Calculated properties

Within RPBE, tantalum grain-boundary diffusion along the CSL Σ5 (210)[001] symmetric tilt boundary in face-centred cubic copper (remark: the same calculation in r2SCAN missed its lab check; may depend on the cell's width) is found to have a migration barrier of the Ta_Cu–V_Cu complex in the [001] direction of 0.89 eV and a migration barrier of the Ta_Cu–V_Cu complex in the [1-20] direction of 1.49 eV.